{"compound": "B3 AlP", "method": "the study of doping limits (r²SCAN, against HSE06's band edges)", "EF − EV at the p-type doping limit [eV]": -0.06, "n-type Fermi-level limit below EC [eV]": -1.05}
{"compound": "MnPrCsTe3", "space_group": "Cmcm", "method": "HSE", "remark": "4f levels left out", "theoretical energy band gap [eV]": 2.11}
{"compound": "Ni4CuZn3", "space_group": "I4/mmm", "system": "(101) surface", "method": "RPBE", "remark": "on the Ni2CuZn side of (101), next to Ni", "RPBE energy barrier for H2 dissociation from the molecularly adsorbed state [eV]": 0.03, "RPBE transition-state energy for H2 dissociation [eV]": -0.16}
{"compound": "GaSb", "space_group": "P4/nmm", "method": "r²SCAN+rVV10", "atomic volume [Å³ per atom]": 25.8}
{"compound": "TaCd8Hg3Se12", "space_group": "P1", "method": "r²SCAN+rVV10", "theoretical energy band gap [eV]": 0.00}
{"compound": "NaKTe", "space_group": "Pnma", "method": "HSE", "net spin moment [Bohr magnetons per atom]": 0.00}
{"compound": "In2CoLa6", "space_group": "C2/m", "method": "r²SCAN", "net spin moment [Bohr magnetons per atom]": 0.00}
{"compound": "NiBi2PbO6", "space_group": "P21/c", "method": "r²SCAN+rVV10", "theoretical energy band gap [eV]": 1.52}
{"compound": "LaBO3", "space_group": "Pnma", "method": "HSE", "formation energy from the elements [eV per atom]": -3.22}
{"compound": "Ta3Sc11O24", "space_group": "P1", "method": "the study of doping limits (r²SCAN, against HSE06's band edges)", "EF − EV at the p-type doping limit [eV]": 2.06, "n-type Fermi-level limit below EC [eV]": 1.32, "lower of the n-type and p-type doping limits [eV]": 1.32}
{"compound": "In2Ir2O8H", "space_group": "P1", "method": "r²SCAN", "remark": "the magnetic order is undecided", "largest local moment [μ_B]": 0.52, "magnetisation μ0M [T]": 0.00, "modulus of the electron spin polarization P(EF) [%]": 0.00, "energetic preference for ferromagnetism over the lowest-lying alternative ordering [meV per magnetic atom]": -2.7}
{"compound": "Al6Ru3Mn2", "space_group": "I4/mmm", "method": "r²SCAN", "formation energy from the elements [eV per atom]": -0.52}